Simulation summary

* first intermediate in the aqueous cleavage of the B-O bond of B(OH)2-OSi(OH)3 (a cluster model of borosilicate glass) by H2F3⁻, 3 further explicit waters, etchant at 1 mol/L, associative path; at this point: adduct: B3LYP-D4/C-PCM B-O distance (bond to the leaving group) 1.447 Å, B-F distance (new bond) 1.445 Å, angle between the new bond and the bond to the leaving group 110 degrees
* gaseous B(O)Me⁺, doublet, cation of: methyloxoboron: ωB97X-D3(BJ) B-O distance 1.311 Å, B-C distance 1.479 Å, C-B-O angle 179 degrees
* first transition state in the aqueous cleavage of the B-O bond of B(OH)2-OPO(OH)2 (a cluster model of borophosphosilicate glass) by water, 3 further explicit waters, in pure water, associative path; at this point: B-O forms: B3LYP-D4/C-PCM B-O distance (bond to the leaving group) 1.424 Å, magnitude of the imaginary frequency 194 cm-1, B-O distance (forming bond) 2.099 Å, angle between the forming bond and the bond to the leaving group 97 degrees
* first transition state in the aqueous cleavage of the B-O bond of BF2-OSi(OH)3 (a cluster model of borosilicate glass) by acid hydrolysis with H3O⁺, 3 further explicit waters, etchant at 1 mol/L, associative path; at this point: B-O forms and H transfer: B3LYP-D4/C-PCM B-O distance (bond to the leaving group) 1.339 Å, magnitude of the imaginary frequency 401 cm-1
* second transition state in the aqueous cleavage of the B-O bond of B(OH)2-OSi(OH)3 (a cluster model of borosilicate glass) by HF with H3O⁺, 3 further explicit waters, etchant at 1 mol/L, its parts already together, associative path; at this point: H transfer: B3LYP-D4/C-PCM B-O distance (bond to the leaving group) 1.459 Å, magnitude of the imaginary frequency 465 cm-1
* gaseous B(OMe)2⁻, singlet, anion of: dimethoxoboron: ωB97X-D3(BJ) B-O distance (center to ligand) 1.414 Å, O-B-O angle 106 degrees
* first intermediate in the aqueous cleavage of the B-O bond of B(OH)2-OB(OH)2 (a cluster model of B2O3) by water, 3 further explicit waters, in pure water, associative path; at this point: adduct: B3LYP-D4/C-PCM B-O distance (bond to the leaving group) 1.468 Å
* second intermediate in the aqueous cleavage of the B-O bond of B(OH)2-OSi(OH)3 (a cluster model of borosilicate glass) by acetic acid, 3 further explicit waters, etchant at 1 mol/L, associative path; at this point: adduct: B3LYP-D4/C-PCM B-O distance (bond to the leaving group) 1.582 Å
* the first transition state in the aqueous cleavage of the B-O bond of B(OH)2-OSi(OH)3 (a cluster model of borosilicate glass) by HF with H3PO4, 3 further explicit waters, etchant at 1 mol/L, its parts already together, associative path; at this point: B-F forms: B3LYP-D4/C-PCM B-O distance (bond to the leaving group) 1.389 Å, magnitude of the imaginary frequency 246 cm-1, B-F distance (forming bond) 1.945 Å, angle between the forming bond and the bond to the leaving group 97 degrees
* reactant complex of the gas-phase ligand exchange Al(CH3CH(CH3)O)(CH3)2 + BH3 → AlH(CH3)2 + BH2OCH(CH3)2, 2S+1 = 1: ωB97X-D3(BJ) B-O distance (bond that the reaction forms) 3.23 Å, B-O Mayer bond order (bond that the reaction forms) 0.00
* gaseous BO2⁺, triplet, cation of: boron dioxide: ωB97X-D3(BJ) B-O distance (center to ligand) 1.297 Å, O-B-O angle 180 degrees
* second intermediate in the aqueous cleavage of the B-O bond of B(OH)2-OSi(OH)3 (a cluster model of borosilicate glass) by H3PO4, 2 further explicit waters, etchant at 1 mol/L, associative path; at this point: adduct: B3LYP-D4/C-PCM B-O distance (bond to the leaving group) 1.561 Å